{"formula": "corundum (Al₂O₃)", "case": "substitutional Ge impurity at the Al site adjacent to a substitutional N impurity at the O site", "xc": "DFT-HSE06", "remark": "Ge_Al–N_O(+4) may not be converged; N_O(+4) may not be converged", "complex binding energy (EF at the VBM, > 0 is attractive) [eV]": -1.29}
{"formula": "Lu2 O7 Ta2", "sg": "Fd3̄m", "case": "(111) face, outermost layer 3 O, subsurface LuTa₃", "xc": "DFT-r2SCAN", "vacuum work function [eV]": 3.37}